Computed values

NaCl-type ScO was studied in GGA-PBEsol, where its incompressibility equals 196 GPa.
AlLaF$_{6}$ (R-3m, no. 166) was studied in HSEsol, where its calculated E$_{g}$ (direct) equals 8.94 eV, its density equals 5.18 g/cm³ and its E$_{hull}$ (compound itself excluded from the hull) equals 48 meV atom⁻¹.
Within r²SCAN, ScZr3Ru4Te4 (P-43m) is found to have a calculated band gap E$_{g}$ of 0.0 eV.
Within r2SCAN+U+rVV10, Co$_{2}$O$_{3}$ (Cm, no. 8) is found to have a formation energy per atom of -1.0 eV/atom.
Within r²SCAN, an AcRaS$_{2}$(001) slab (I4$_{1}$/amd, no. 141) is found to have a surface energy per unit area of 0.5 J/m².
Within r²SCAN, SnSc$_{2}$S$_{4}$ (P2/m, no. 10) is found to have an atomic volume of 23 Å3/atom.
GaMn$_{2}$C (R-3m, no. 166) was studied in r²SCAN, where its shear modulus μ equals 93 GPa and its Young's modulus (Y) equals 234 GPa.
Within r2SCAN+U, Ni5SiO7 (R3m) is found to have a net magnetic moment μ of 0.1 μB/atom.
Within HSE06 with spin-orbit coupling where it matters, at 300 K, SrMgSbCl (P63mc) is found to have a valence-band DOS effective mass m$_{d}$* from HSE06 of 0.61 m_0.
GaAsSe (Pbam, no. 55) was studied in r²SCAN, where its net magnetic moment μ equals 0.0 μB/atom.
an Al$_{2}$Zn$_{2}$LiCsTe$_{6}$(010) slab (C222$_{1}$, no. 20) was studied in HSE06, as a correction to r2SCAN+rVV10, where its HSE06 ionisation potential (IP) equals 1.40 eV and its E$_{vac}$ − E$_{CBM}$ (HSE06, most stable face) equals -0.37 eV.
SnCe$_{7}$O$_{16}$ (Fm-3m, no. 225) was studied in r²SCAN, where its density equals 7.15 g/cm³, its E$_{hull}$ (compound itself excluded from the hull) equals 74 meV atom⁻¹ and its cohesive energy equals 6.60 eV/atom.